First-principles data

BaSrNiSbO6 (F-43m), (001) in-plane biaxial strain of -1%; BLYP; electronic density of states near the Fermi level (within about 0.2 eV): 0.174 states/eV per atom
YHCl2 (P6_3/mmc), -0.5% [1-100] uniaxial strain; DD-RSH-CAM; calculated lowest direct bandgap: 6.629 eV